BiAuO2 (space group P212121) was studied in r2SCAN with the gap of HSE06, with independent particles, where its thin-film extinction coefficient (k) at λ = 248 nm equals 1.63 and its thin-film refractive index (n) at λ = 248 nm equals 2.84.